monoclinic TlV3O8 (P2_1/m) by HSE06 → calculated least direct gap 2.86 eV
yttrium aluminium monoclinic (Y4Al2O9), (001) facet by r2SCAN → adsorption energy of whole H2 in r2SCAN -0.20 eV
tetragonal ScPt8 (I4/mmm) by r²SCAN+rVV10 → density 19.36 g/cm³, energy above competing phases -16 meV/atom, cohesive energy 6.43 eV/atom, states at Fermi level 0.97 per eV per atom
orthorhombic La2NbO5 (Pnma) by HSE06 → calculated band gap 1.47 eV
orthorhombic La11Ga20SbO48 (F222) by HSE06 → calculated band gap 3.66 eV
cubic CoNi3Si8 (Pm-3m), Cd as a dilute alloying solute by r2SCAN → heat of solution of Cd 1.07 eV, heat of solution of Cd at saturation 1.07 eV, change of volume by one atom of Cd 8.9 Å³
geikielite (MgTiO3) by the study of doping limits (r²SCAN, against HSE06's band edges) → p-type doping limit above the valence-band top 2.07 eV, n-type doping limit below the conduction-band bottom 0.31 eV
monoclinic HfNF (P2_1/c) by r2SCAN → volume 12.3 Å³/atom
monoclinic K4Be3O5 (100) surface (C2/c) by r2SCAN → surface energy 0.44 J/m2
tetragonal Fe2NiB (110) surface (I-4), slab: large by learned potential, on a structure that it relaxed and DFT didn't → adsorption energy of H by a learned potential, on a structure that it relaxed and DFT didn't -0.63 eV, adsorption energy of S by a learned potential, on a structure that it relaxed and DFT didn't -2.33 eV, adsorption energy of H less that of S by a learned potential, on a structure that it relaxed and DFT didn't 1.70 eV
monoclinic Sr8Fe3N8 (C2/m) by r2SCAN → formation energy -0.78 eV/atom
trigonal Ca4Bi2O9 (P-3c1) by HSE06 → calculated band gap 3.31 eV
tetragonal YZrRu2 (110) surface (P4/mmm) by r²SCAN+rVV10 → work function 3.89 eV
monoclinic InAl2P3 (Cc), F_i center by r²SCAN, against HSE06's band edges → defect's donor level, below the conduction-band bottom 1.82 eV, defect's acceptor level, above the valence-band top 0.50 eV, defect's deepest level, from the nearer band edge 0.50 eV
hexagonal ZrMn2 (0001) surface (P6_3/mmc) by r2SCAN → work function 3.25 eV
LaMgAuP2 (P3m1), (0001) surface by r2SCAN (remark: may be polar) → surface energy 0.77 J/m2
orthorhombic SrInAlTe4 (I222) by r2SCAN → magnetic moment 0.00 μB/atom
Heusler CuAuZn2 (110) surface (Fm-3m) by PBEsol → surface energy 1.17 J/m2
BaZnBi2 (I4/mmm) by PBEsol → formation energy -0.52 eV/atom
monoclinic BiInTe (100) surface (P2_1/m) by r2SCAN → surface energy 0.08 J/m2
2H-MoS2 (P6_3/mmc) by HSE06 → calculated least direct gap 2.08 eV, calculated band gap with spin-orbit coupling 1.46 eV
tetragonal Sc4MgPt5 (P4/mmm) by r2SCAN → magnetic moment 0.00 μB/atom
tetragonal Mg2Cd2Te3Se (P-4m2) by r2SCAN → volume 32.5 Å³/atom
tetragonal Bi2OS2 (P4/nmm), H_i center by the study of a defect (r²SCAN+rVV10, against HSE06's band edges) → defect's formation energy in mid-gap, under the growth that favours it 0.60 eV